DFT results

PBEsol ΔSCF on r²SCAN+rVV10 geometries predicts that a surface O atom (bonded to 2 Hf, and to C of the adsorbate; 0.8 Å below the adsorbate-free surface's top heavy atom) beside intact adsorbed HCHO on hydroxylated (-111) face of monoclinic-phase HfO2 bearing 2.3 terminal and 2.3 bridging OH groups per square nanometer (adsorbate coverage of 0.76 per nm²) (remark: its lab check passed, but had no case like this; a bond of the surface opens) has an O 1s binding energy (referenced to the vacuum level of the adsorbate-free surface, calibrated to one measured line) of 536.62 eV and an oxygen 1s core-electron binding energy shift (ΔCEBE) from the same level in the substrate of 1.27 eV.